{"formula": "NaLi2Lu3S6", "sg": "No. 12", "xc": "DFT-HSE06", "remark": "doubtful: it includes the strain energy of another functional's geometry", "ΔH_mix relative to LiLuS2 (R-3m) and NaLuS2 (R-3m) [meV atom⁻¹]": 9.982}